First-principles data

[LAK on r²SCAN geometries] amorphous InGaZnO4 (cooled at 3 K/ps), In atom (bonded to 5 O; 2.19 Å from the defect) at an O vacancy (charge +2; the missing O was bonded to 2 In and 2 Zn; nearest metals Zn at 2.1 Å, In at 2.2 Å, In at 2.3 Å, Zn at 2.5 Å and Ga at 2.7 Å) (remark: such values missed their lab check, which had only other elements; a learned potential made the glass; includes a lasting rearrangement of the glass; the sign means little, as η is near 1): quadrupole coupling C_Q of ¹¹⁵In = -198 MHz
[r²SCAN] amorphous In-Ga oxide (In:Ga = 2:1), In atom (bonded to 6 O; 3.00 Å from the defect) at interstitial H (charge +1; as a hydroxyl; nearest metals In at 2.3 Å, In at 2.5 Å, In at 2.8 Å, In at 2.8 Å and In at 2.8 Å) (remark: such values missed their lab check, which had only other elements; a learned potential made the glass): quadrupole coupling C_Q of ¹¹⁵In = 191 MHz, field-gradient asymmetry η = 0.65
[HSE06 on r²SCAN geometries] amorphous In-Zn-O with In:Zn = 1:1, In atom (bonded to 6 O; 3.17 Å from the defect) at interstitial H (charge +1; as a hydroxyl; nearest metals Zn at 2.5 Å, Zn at 2.5 Å, In at 2.7 Å, In at 3.0 Å and In at 3.0 Å) (remark: such values missed their lab check, which had only other elements; a learned potential made the glass): quadrupole coupling C_Q of ¹¹⁵In = -236 MHz
[LAK on r²SCAN geometries] amorphous In-Zn-O with In:Zn = 2:1, In atom (bonded to 5 O; 3.66 Å from the defect) at an O vacancy holding one H (charge +1; as H on metal; the missing O was bonded to 3 In and 1 Zn; nearest metals In at 2.3 Å, In at 2.4 Å, In at 2.4 Å, Zn at 2.7 Å and In at 2.9 Å) (remark: such values missed their lab check, which had only other elements; a learned potential made the glass; the structure isn't a minimum in HSE06; includes a lasting rearrangement of the glass; the sign means little, as η is near 1): quadrupole coupling C_Q of ¹¹⁵In = 96 MHz
[HSE06 on r²SCAN geometries] amorphous In-Ga-O with In:Ga = 3:1, In atom (bonded to 5 O; 3.86 Å from the defect) at an O vacancy (charge 0; the missing O was bonded to 4 In; nearest metals In at 1.5 Å, In at 2.2 Å, In at 2.2 Å, In at 2.5 Å and In at 3.7 Å) (remark: such values missed their lab check, which had only other elements; a learned potential made the glass): quadrupole coupling C_Q of ¹¹⁵In = 214 MHz
[r²SCAN with semicore states] amorphous In-Zn-O with In:Zn = 5:1, In atom (bonded to 5 O at 2.08 to 2.22 Å), pristine, quenched model 7 (remark: such values missed their lab check, which had only other elements; a learned potential made the glass): quadrupole coupling C_Q of ¹¹⁵In = -212 MHz
[LAK on r²SCAN geometries] amorphous oxide with a metal composition of In:Ga:Zn = 3:1:1, In atom (bonded to 5 O; 3.00 Å from the defect) at interstitial H (charge -1; as a hydroxyl; nearest metals Zn at 2.4 Å, Zn at 2.7 Å, In at 2.7 Å, In at 2.9 Å and In at 2.9 Å) (remark: such values missed their lab check, which had only other elements; a learned potential made the glass; metals trap two of the electrons, and in HSE06 such forms are almost never as stable as charge +1; includes a lasting rearrangement of the glass): quadrupole coupling C_Q of ¹¹⁵In = 292 MHz
[HSE06 on r²SCAN geometries] amorphous-phase In₂O₃, In atom (bonded to 6 O; 2.76 Å from the defect) at interstitial H (charge -1; as H on metal; nearest metals In at 1.7 Å, In at 2.2 Å, In at 2.6 Å, In at 2.8 Å and In at 2.9 Å) (remark: such values missed their lab check, which had only other elements; a learned potential made the glass; usually not the lowest form at this charge): quadrupole coupling C_Q of ¹¹⁵In = 149 MHz